[HSE06] triclinic C13H16N4OS [P-1, triclinic]: calculated direct band gap = 3.15 eV, calculated E_g^SOC = 3.13 eV
[r2SCAN] Pd2AgSi4 [R-3m]: interband imaginary permittivity ε″ at 3 eV = 12, interband imaginary permittivity ε″ at 5 eV = 5.9
[r2SCAN+U+rVV10] cubic Rb2NaCrCl6 [Fm-3m, cubic]: 4p orbital population per Rb atom (occupied states) = 6.0, rubidium 4p band centre (filled states only, valence band top at zero) = -8.58 eV, 3d orbital population per Cr atom (occupied states) = 4.4, chromium 3d band centre (filled states only, valence band top at zero) = -1.90 eV, 3p orbital population per Cl atom (occupied states) = 5.6, chlorine 3p band centre (filled states only, valence band top at zero) = -1.45 eV
[r2SCAN+rVV10 shifted to the HSE06 gap] Ca2SnSe4 [Cmmm]: zero-frequency electronic refractive index = 2.51, ion-clamped dielectric constant = 6.28, 589 nm refractive index = 2.69, long-wavelength refractive-index anisotropy = 0.125, birefringence at a wavelength of 589 nm = 0.198, direct absorption edge (α = 1 μm⁻¹) = 1.41 eV
[r2SCAN shifted to the HSE06 gap] triclinic Na4O(CO3) [P1, triclinic]: zero-frequency electronic refractive index = 1.53, ion-clamped dielectric constant = 2.34, 589 nm refractive index = 1.56, long-wavelength refractive-index anisotropy = 0.132, birefringence at a wavelength of 589 nm = 0.145, Abbe number = 21
[r2SCAN] orthorhombic Sr2Ni3P3 [Immm, orthorhombic]: V/N = 17 Å³ per atom
[r2SCAN] hexagonal Sc3Ir3Ge2Si [P-62m, hexagonal]: average imaginary part of the interband relative permittivity (800–2500 nm) = 16
[r2SCAN+U] rhombohedral ThPuBr6 [R-3, rhombohedral]: total magnetic moment per atom = 0.8 μ_B/atom